Simulation summary

6-atom Al cluster on bare CoSi₂(111), ending in a Si-Co-Si trilayer, most stable isomer lying flat on the surface; r2SCAN+rVV10; d_min(Al-Al) in the cluster: 2.57 Å; shortest adsorbate–Si(surface) distance: 2.51 Å; total Hirshfeld spin moment of the cluster: 0.0 μB; adhesion energy from a single-point free-cluster reference at the supported geometry (positive if bound): 15.68 eV